{"formula": "Ba3RhBi intermetallic", "sg": "#221", "xc": "r2SCAN+rVV10", "L* (CIELAB colour)": 72, "a* value": -6, "b* value": 1, "chroma (C*_ab)": 6}
{"formula": "SrCaRh2Zn intermetallic", "sg": "#44", "xc": "r²SCAN", "L* (CIELAB colour)": 75, "a* value": 0.00, "b* value": 5, "chroma (C*_ab)": 5}
{"formula": "LaMg3Pd2 intermetallic", "sg": "#191", "xc": "r²SCAN", "L* (CIELAB colour)": 83, "a* value": 1, "b* value": 9, "chroma (C*_ab)": 9}
{"formula": "Zr4AuC2Sb", "sg": "P-6m2", "xc": "r²SCAN", "L* (CIELAB colour)": 74, "a* value": 4, "b* value": 5, "chroma (C*_ab)": 7}